{"formula": "Mg₃AgIn", "sg": "Pm-3m", "case": "neutral Ag vacancy, 30-site supercell", "xc": "TM", "density of states within about 0.4 eV of the Fermi level [states/eV per atom]": 0.344}